[SCAN] Li3Sc3Ag3Al2Ga [Imm2] (remark: doubtful: it includes the strain energy of another functional's geometry): ΔE_mix vs. F-43m LiScAgAl and F-43m LiScAgGa = -0.301 meV per atom